DFT results

When a pair made of a B substitutional on Mg and an Al substitutional on Mg in magnesium oxide (space group Fm-3m, No. 225) (ground-state configuration in each charge state) is calculated with DD-r2SCAN (remark: not checked against measurements), the Ω_rel for q = +2 with E_F at the valence-band maximum is -0.5 Å³, the V_rel (q = +2, E_F = CBM) is 20.2 Å³, the lowest (most negative or least positive) strain derivative of the formation energy among defect orientations, (001) biaxial tension, charge state +2, Fermi level at the valence band maximum is 2 meV/%, the maximum dE_f/dε over defect orientations for biaxial tensile strain in the (001) plane, q = +2, E_F at the VBM is 20 meV/%, the strain derivative of the defect formation energy for uniaxial stress along [110] (tensile strain positive), charge state +2, E_F at the VBM, minimum over defect orientations is -26 meV/% and the strain coefficient of the formation energy (tension positive) for uniaxial loading along [110] with free lateral relaxation, most positive over orientations, charge +2, Fermi level at E_V is 45 meV/%.
We ran DFT-r2SCAN on a pair made of a Sn substitutional on Si and a Ga substitutional on Si in α-quartz silica (ground-state configuration in each charge state) (remark: the pair may not be bound; not checked against measurements) and found that its Ω_rel for q = -1 with E_F at the valence-band maximum is 23.2 Å³, its V_rel (q = -1, E_F = CBM) is 8.3 Å³, its linear strain dependence of the formation energy under in-plane biaxial tension on (001), defect charge -1, Fermi level pinned at the valence band edge is -110 meV/%, its strain derivative of the defect formation energy for uniaxial stress along [100] (tensile strain positive), charge state -1, E_F at the VBM, minimum over defect orientations is -77 meV/% and its strain coefficient of the formation energy (tension positive) for uniaxial loading along [100] with free lateral relaxation, most positive over orientations, charge -1, Fermi level at E_V is -18 meV/%.
We ran DFT-r2SCAN on interstitial Pd in ZrSiO4 (space group I41/amd) (in the lowest form on its migration path) (remark: a rival form or path lies close; not checked against measurements) and found that its relaxation volume ΔV_rel of the 0 charge state is 11.1 Å³.
When a pair made of a F interstitial and a Ba substitutional on Hf in monoclinic hafnium oxide (ground-state configuration in each charge state) is calculated with DFT-HSE06 (remark: not checked against measurements), the Ω_rel for q = -3 with E_F at the valence-band maximum is 23.9 Å³, the V_rel (q = -3, E_F = CBM) is 23.7 Å³, the linear strain dependence of the formation energy under in-plane biaxial tension on (001), defect charge -3, Fermi level pinned at the valence band edge is -410 meV/% and the dE_f/dε (uniaxial stress ∥ [100], tensile ε > 0, q = -3, E_F = E_VBM) is -206 meV/%.
We ran DFT-r2SCAN on a pair made of a vacant Sc site and a N substitutional on O in C-type scandium oxide (ground-state configuration in each charge state) (remark: not checked against measurements) and found that its Ω_rel for q = +1 with E_F at the valence-band maximum is 0.7 Å³ and its V_rel (q = +1, E_F = CBM) is 2.0 Å³.
When interstitial Au in rutile GeO2 (space group P42/mnm) (in the lowest form on its migration path) is calculated with DFT-PBEsol (remark: not checked against measurements), the Ω_rel for q = +1 with E_F at the valence-band maximum is 25.0 Å³ and the V_rel (q = +1, E_F = CBM) is 33.3 Å³.
We ran DD-r2SCAN on a pair made of a single vacancy and a substitutional Se dopant in silicon-I (ground-state configuration in each charge state) and found that its Ω_rel for q = -1 with E_F at the valence-band maximum is -13.8 Å³, its V_rel (q = -1, E_F = CBM) is -11.1 Å³, its lowest (most negative or least positive) strain derivative of the formation energy among defect orientations, (001) biaxial tension, charge state -1, Fermi level at the valence band maximum is 79 meV/%, its maximum dE_f/dε over defect orientations for biaxial tensile strain in the (001) plane, q = -1, E_F at the VBM is 165 meV/%, its strain derivative of the defect formation energy for uniaxial stress along [110] (tensile strain positive), charge state -1, E_F at the VBM, minimum over defect orientations is 14 meV/% and its strain coefficient of the formation energy (tension positive) for uniaxial loading along [110] with free lateral relaxation, most positive over orientations, charge -1, Fermi level at E_V is 141 meV/%.
When a Bi substitutional on Ga in ZB gallium arsenide (ground-state configuration in each charge state) is calculated with DFT-r2SCAN, the relaxation volume ΔV_rel of the 0 charge state is 24.1 Å³, the dE_f/dε for biaxial strain in the (001) plane, tension positive, q = 0 is -125 meV/% and the strain derivative of the defect formation energy under uniaxial tension along [110], charge state 0 is -61 meV/%.
When a Ti interstitial in cubic yttrium oxide (at the lowest point of the migration energy curve) is calculated with DFT-r2SCAN (remark: depends on the cell's size; not checked against measurements), the Ω_rel for q = +4 with E_F at the valence-band maximum is 21.7 Å³ and the V_rel (q = +4, E_F = CBM) is 39.1 Å³.
We ran DFT-r2SCAN on a pair made of a Ga substitutional on Al and a C substitutional on Al in alpha-alumina (space group R-3c, No. 167) (ground-state configuration in each charge state) (remark: not checked against measurements) and found that its Ω_rel for q = +1 with E_F at the valence-band maximum is 5.0 Å³, its V_rel (q = +1, E_F = CBM) is 13.0 Å³, its linear strain dependence of the formation energy under in-plane biaxial tension on (001), defect charge +1, Fermi level pinned at the valence band edge is 60 meV/%, its strain derivative of the defect formation energy for uniaxial stress along [100] (tensile strain positive), charge state +1, E_F at the VBM, minimum over defect orientations is 17 meV/% and its strain coefficient of the formation energy (tension positive) for uniaxial loading along [100] with free lateral relaxation, most positive over orientations, charge +1, Fermi level at E_V is 25 meV/%.
When an As interstitial in rhombohedral perovskite lanthanum aluminate (at the lowest point of the migration energy curve) is calculated with DFT-HSE06 (remark: rough, as the host's stress is far from linear; depends on the cell's size; a rival form or path lies close; not checked against measurements), the Ω_rel for q = -1 with E_F at the valence-band maximum is 34.2 Å³ and the V_rel (q = -1, E_F = CBM) is 35.6 Å³.
When a Mo substitutional on Ga in zinc-blende gallium phosphide (ground-state configuration in each charge state) is calculated with DFT-HSE06 (remark: not checked against measurements), the Ω_rel for q = +1 with E_F at the valence-band maximum is 4.2 Å³, the V_rel (q = +1, E_F = CBM) is 1.0 Å³, the linear strain dependence of the formation energy under in-plane biaxial tension on (001), defect charge +1, Fermi level pinned at the valence band edge is -27 meV/% and the dE_f/dε (uniaxial stress ∥ [110], tensile ε > 0, q = +1, E_F = E_VBM) is -13 meV/%.
When a pair made of a Na substitutional on Zn and a Li substitutional on Zn in wurtzite zinc oxide (space group P6_3mc, No. 186) (ground-state configuration in each charge state) is calculated with DFT-HSE06 (remark: not checked against measurements), the Ω_rel for q = -1 with E_F at the valence-band maximum is 3.5 Å³, the V_rel (q = -1, E_F = CBM) is 0.9 Å³, the linear strain dependence of the formation energy under in-plane biaxial tension on (001), defect charge -1, Fermi level pinned at the valence band edge is -23 meV/%, the strain derivative of the defect formation energy for uniaxial stress along [100] (tensile strain positive), charge state -1, E_F at the VBM, minimum over defect orientations is -13 meV/% and the strain coefficient of the formation energy (tension positive) for uniaxial loading along [100] with free lateral relaxation, most positive over orientations, charge -1, Fermi level at E_V is 4 meV/%.
When Al on Ge's site next to N on Ge's site in diamond-cubic Ge (space group Fd-3m) (in its lowest form at each charge) is calculated with DFT-HSE06, the relaxation volume ΔV_rel of the 0 charge state is -27.0 Å³, the dE_f/dε for biaxial strain in the (001) plane, tension positive, q = 0 is 159 meV/%, the strain sensitivity of the defect formation energy under [110] uniaxial tensile stress, signed minimum over orientations (q = 0) is 75 meV/% and the strain derivative of the defect formation energy for uniaxial stress along [110] (tensile strain positive), charge state 0, maximum over defect orientations is 81 meV/%.
When O on C's site next to Ti on Si's site in 4H-SiC (space group P63mc) (in its lowest form at each charge) is calculated with DFT-r2SCAN (remark: not checked against measurements), the Ω_rel for q = +2 with E_F at the valence-band maximum is 2.9 Å³, the V_rel (q = +2, E_F = CBM) is 3.6 Å³, the linear strain dependence of the formation energy under in-plane biaxial tension on (001), defect charge +2, Fermi level pinned at the valence band edge is -200 meV/%, the strain derivative of the defect formation energy for uniaxial stress along [100] (tensile strain positive), charge state +2, E_F at the VBM, minimum over defect orientations is -101 meV/% and the strain coefficient of the formation energy (tension positive) for uniaxial loading along [100] with free lateral relaxation, most positive over orientations, charge +2, Fermi level at E_V is -39 meV/%.
When Ta on Sn's site next to Zn on Sn's site in rutile SnO2 (space group P42/mnm) (in its lowest form at each charge) is calculated with DFT-HSE06 (remark: not checked against measurements), the Ω_rel for q = +1 with E_F at the valence-band maximum is 1.1 Å³ and the V_rel (q = +1, E_F = CBM) is 9.9 Å³.